Compound	System	Method	Remark	Result
vacuum-separated ZrO₂ (011) slab containing 12 cation planes and constructed from the non-centrosymmetric orthorhombic structure (space group Pca2_1)	polar axis along c, 1×2 supercell, 1 O²⁻ transferred from the negative to the positive surface per 76 Å²	r2SCAN+rVV10	not checked against measurements	average M–O_2c bond length on the positive polar face 2.02 Å; ⟨q_Bader⟩ of O_2c at the positive polar surface -1.29 e; average M–O_3c bond length on the positive polar face 2.15 Å; ⟨q_Bader⟩ of O_3c at the positive polar surface -1.31 e
vacuum-separated Hf₀.₅Zr₀.₅O₂ (001) slab containing 6 cation planes and constructed from the non-centrosymmetric orthorhombic structure (space group Pca2_1)	polarization along c, Hf and Zr on alternating planes, (1×2) surface cell of 53 Å² with 2 OH⁻ bound to the positive side and 2 H⁺ to the negative side	r2SCAN+rVV10	not checked against measurements	average M–O_2c bond length on the positive polar face 1.99 Å; ⟨q_Bader⟩ of O_2c at the positive polar surface -1.29 e; average M–O_3c bond length on the positive polar face 2.18 Å; ⟨q_Bader⟩ of O_3c at the positive polar surface -1.28 e; average M–O_4c bond length on the positive polar face 2.23 Å; ⟨q_Bader⟩ of O_4c at the positive polar surface -1.38 e
freestanding (100)-oriented antipolar Pbca HfO₂ thin film with a thickness of 6 cation layers	Miller indices referred to a 10.0 × 5.2 × 5.0 Å cell, clean surface	r2SCAN+rVV10	not checked against measurements	⟨M–O⟩ bond length of 2-coordinated surface O atoms 1.98 Å; mean QTAIM charge of surface O with 2 nearest-neighbour cations -1.23 e; ⟨M–O⟩ bond length of 4-coordinated surface O atoms 2.21 Å; mean QTAIM charge of surface O with 4 nearest-neighbour cations -1.36 e
a free-standing (001) film of 4 cation layers cut from anatase (I41/amd) TiO2	bare	r2SCAN+rVV10	not checked against measurements	⟨M–O⟩ bond length of 2-coordinated surface O atoms 1.97 Å; mean QTAIM charge of surface O with 2 nearest-neighbour cations -1.09 e; ⟨M–O⟩ bond length of 3-coordinated surface O atoms 1.94 Å; mean QTAIM charge of surface O with 3 nearest-neighbour cations -1.19 e